Task: estimate the rev-vdW-DF2 result for IrCl adsorbed on Ir(111) with an N precoverage of 3.9 nm⁻² (1.03 nm² cell).
Answer: minimum Ir-Ir bond length between adsorbate and surface 2.50 Å and Ir–Cl bond length in the adsorbate 2.21 Å